With HSE06, we obtain for orthorhombic In3Li2NaSe3S3 (I2_12_12_1) a HSE06 Fermi surface complexity factor for electrons of 0.9, a HSE06 conduction-band effective mass in the light-mass direction of 0.28 m0, an effective mass m* of electrons along the axis of largest mass from the HSE06 hybrid functional of 0.30 m0, a HSE06 minimum direct CB1–CB2 splitting near the CBM of 0.71 eV, an assured Fermi surface complexity factor for electrons from HSE06 of 0.9 and an assured electron density-of-states effective mass (HSE06) of 0.28 m0.